When WSSe bilayer undergoing AbA BcB → AbA CaC interlayer sliding, layers S-W-Se (lower) and Se-W-S (upper) counted from the bottom (under a vertical pressure of 4 GPa, sites lettered from the bottom, anions in capitals) is calculated with r2SCAN+rVV10 (remark: this method missed its lab check), the shear domain wall width (Frenkel-Kontorova model) is 2.90 nm. We ran r2SCAN+rVV10 on a parallel bilayer of GaS sliding from AbbA BccB to AbbA CaaC stacking (at +4% biaxial strain, sites lettered from the bottom, anions in capitals) (remark: this method missed its lab check) and found that its shear domain wall width (Frenkel-Kontorova model) is 3.86 nm. We ran rev-vdW-DF2 on a parallel bilayer of GaSe-type AlSe sliding from AbbA BccB to AbbA CaaC stacking (sites lettered from the bottom, anions in capitals) (remark: the same calculation in r2SCAN+rVV10 missed its lab check; sensitive to the choice of valence shells) and found that its shear domain wall width (Frenkel-Kontorova model) is 4.36 nm. We ran rev-vdW-DF2 on the AbbA BccB-to-AbbA CaaC sliding path of the Te-In-In-Se-Se-In-In-Te (bottom to top) In2SeTe bilayer of GaSe-type layers (sites lettered from the bottom, anions in capitals) (remark: the same calculation in r2SCAN+rVV10 missed its lab check; sensitive to the choice of valence shells) and found that its shear domain wall width (Frenkel-Kontorova model) is 3.03 nm.